Within LDA, the tin indium telluride Sn2In2Te5 [P-3m1, #164] is found to have a density of states within about 0.2 eV of the Fermi energy of 0.313 states/eV per atom. the Cu-Al compound CuAl [P6/mmm, #191] (using the NiAl cell parameters) was studied in SCAN, where its density of states within about 0.2 eV of the Fermi energy equals 0.253 states/eV per atom. Within LDA, the cobalt tungsten fluoride CoWF6 [R-3, #148] (remark: doubtful: it relaxed to a cell whose proportions differ from the given one's by over 8%) is found to have a density of states within about 0.2 eV of the Fermi energy of 0.709 states/eV per atom, a spin polarization near E_F of -100 % and a maximum site-projected spin moment of 2.308 Bohr magnetons. the niobium molybdenum arsenide NbMoAs2 [Imm2, #44] was studied in HSE06, where its density of states within about 0.2 eV of the Fermi energy equals 0.299 states/eV per atom and its Fermi-surface average of v_F equals 5.644 10⁵ m/s. Within WC, the Ni-Co compound NiCo3 [Pm-3m, #221] is found to have a density of states within about 0.2 eV of the Fermi energy of 1.101 states/eV per atom, a Fermi-surface average of v_F of 3.131 10⁵ m/s, a spin polarization near E_F of -71.83 % and a maximum site-projected spin moment of 1.715 Bohr magnetons. Within LDA, Ag1 Sb1 Sn1 [Amm2, #38] is found to have a density of states within about 0.2 eV of the Fermi energy of 0.399 states/eV per atom and a Fermi-surface average of v_F of 9.338 10⁵ m/s. Within HSE06, the lead telluride PbTe2 [I4/mcm, #140] is found to have a density of states within about 0.2 eV of the Fermi energy of 0.033 states/eV per atom. Within HSE06, the Mg-Hf-Pt compound MgHf2Pt2 [Immm, #71] is found to have a density of states within about 0.2 eV of the Fermi energy of 0.385 states/eV per atom. Sc2CuGa3 [P3m1] was studied in PBEsol, where its density of states within about 0.2 eV of the Fermi energy equals 0.254 states/eV per atom, its modulus of rigidity (Hill average) equals 68.29 GPa, its aggregate Young's modulus Y (VRH) equals 165.5 GPa, its second-order elastic constant C11 equals 196.0 GPa, its second-order elastic constant C12 equals 73.34 GPa and its second-order elastic constant C13 equals 47.38 GPa. Within AM05, the Zr-Mo-Pd compound Zr2MoPd [P4/mmm, #123] is found to have a density of states within about 0.2 eV of the Fermi energy of 0.673 states/eV per atom and a Fermi-surface average of v_F of 3.699 10⁵ m/s. Within PBEsol, the zirconium silicide Zr2Si [I4/mcm, #140] ((001) biaxial strain, ε_∥ = +1.6%, ε_⊥ = 0) is found to have a density of states within about 0.2 eV of the Fermi energy of 0.500 states/eV per atom, an E_strained − E_unstrained of 9.154 meV per atom and an average in-plane stress (tensile positive) of 4.766 GPa. Within rSCAN, the Ba-Cu-Zn-Ga compound Ba2CuZnGa2 [P-6m2, #187] is found to have a density of states within about 0.2 eV of the Fermi energy of 0.932 states/eV per atom. Within r2SCAN, hR24-WB3 [R-3m] is found to have a density of states within about 0.2 eV of the Fermi energy of 0.097 states/eV per atom. Within PBEsol, P1 Sc2 Se1 [P4/mmm, #123] (using the Sc2AsSe cell parameters) is found to have a density of states within about 0.2 eV of the Fermi energy of 0.391 states/eV per atom, a Fermi-surface average of v_F of 6.304 10⁵ m/s, a direction-averaged Drude plasma frequency of 4.722 eV, a bare in-plane plasma frequency ω_p,ab of 4.690 eV, a c-axis unscreened plasma energy of 4.785 eV and a product of resistivity and electron mean free path, averaged over directions of 15.15 10⁻¹⁶ Ω m². Within LDA, the scandium arsenide Sc3As2 [R-3m, #166] is found to have a density of states within about 0.2 eV of the Fermi energy of 0.821 states/eV per atom. MoPt2-type WPt2 (external pressure of 8 GPa) was studied in r2SCAN, where its density of states within about 0.2 eV of the Fermi energy equals 0.520 states/eV per atom and its Fermi-surface average of v_F equals 6.003 10⁵ m/s. Ca3Ag2Ga [P4/mmm] was studied in HSE06, where its density of states within about 0.2 eV of the Fermi energy equals 0.568 states/eV per atom. Within r2SCAN, the barium gold oxide BaAuO2 [P63/mmc, #194] (+2.25% [0001]/[11-20] shear strain) is found to have a density of states within about 0.2 eV of the Fermi energy of 1.556 states/eV per atom, an E_strained − E_unstrained of 0.199 meV per atom and a shear stress component of 0.119 GPa. Within MVS, the palladium silicide Pd2Si3 [P63/mmc, #194] (uniaxial strain ε = +1.2% along [0001]) is found to have a density of states within about 0.2 eV of the Fermi energy of 0.244 states/eV per atom. Within SCAN+rVV10, B2 MnRh (biaxial ε_∥ = +0.8%, (110) plane) is found to have a density of states within about 0.2 eV of the Fermi energy of 0.808 states/eV per atom, a Fermi-surface average of v_F of 4.078 10⁵ m/s, a spin polarization near E_F of 70.94 %, a maximum site-projected spin moment of 3.711 Bohr magnetons, an E_strained − E_unstrained of 3.278 meV per atom and an average in-plane stress (tensile positive) of 3.185 GPa. In experiments on unstrained MnRh (tetragonal CuAu (L1_0) type, P4/mmm), the ordered moment is 2.3 μB (for Mn, 77 K, neutron diffraction). Within BEEF-vdW, Ti2Ag2Cu2InAl [P-4m2] is found to have a density of states within about 0.2 eV of the Fermi energy of 0.567 states/eV per atom. Within r2SCAN, the Nb-W-Mo compound Nb3W2Mo [P2/m, #10] (+2.25% strain along [001], no Poisson relaxation) is found to have a density of states within about 0.2 eV of the Fermi energy of 0.662 states/eV per atom, an E_strained − E_unstrained of 8.687 meV per atom and a σ_uniaxial (tensile > 0) of 6.962 GPa. Within TASK, Al4 As3 B1 N2 [I-4m2, #119] is found to have a density of states within about 0.2 eV of the Fermi energy of 0.086 states/eV per atom. Within HSE06, MgMoIr2 [P4/mmm] is found to have a density of states within about 0.2 eV of the Fermi energy of 0.384 states/eV per atom and a Fermi-surface average of v_F of 8.513 10⁵ m/s. Within HISS, B11 TiAu [P4/nmm, #129] is found to have a density of states within about 0.2 eV of the Fermi energy of 0.352 states/eV per atom and a Fermi-surface average of v_F of 6.330 10⁵ m/s. Within PBEsol, the indium tin antimonide InSnSb2 [R-3m, #166] (remark: doubtful) is found to have a density of states within about 0.2 eV of the Fermi energy of 0.514 states/eV per atom. Within r2SCAN, the Co-Ni-Ga compound CoNi2Ga3 [P4/mmm, #123] (external pressure of 6 GPa) is found to have a density of states within about 0.2 eV of the Fermi energy of 0.464 states/eV per atom. the barium calcium nickel silicide BaCaNi2Si2 [P4mm, #99] was studied in vdW-DF3-opt2, where its density of states within about 0.2 eV of the Fermi energy equals 0.734 states/eV per atom. Within HSE06, orthorhombic NiGe [Pnma, #62] is found to have a density of states within about 0.2 eV of the Fermi energy of 0.189 states/eV per atom. Within SCAN, the platinum cobalt silicide PtCoSi [F-43m, #216] is found to have a density of states within about 0.2 eV of the Fermi energy of 0.391 states/eV per atom and a Fermi-surface average of v_F of 7.381 10⁵ m/s. Within HSE06, B2 VRu [Pm-3m, #221] (uniaxial strain ε = +1.5% along [111]) is found to have a density of states within about 0.2 eV of the Fermi energy of 1.191 states/eV per atom, a Fermi-surface average of v_F of 3.998 10⁵ m/s, an E_strained − E_unstrained of 0.768 meV per atom and a σ_uniaxial (tensile > 0) of 2.422 GPa. the Mn-Fe-Al compound Mn2FeAl [F-43m, #216] was studied in LDA (remark: doubtful), where its density of states within about 0.2 eV of the Fermi energy equals 1.091 states/eV per atom, its Fermi-surface average of v_F equals 1.137 10⁵ m/s, its spin polarization near E_F equals 92.07 % and its maximum site-projected spin moment equals 2.778 Bohr magnetons.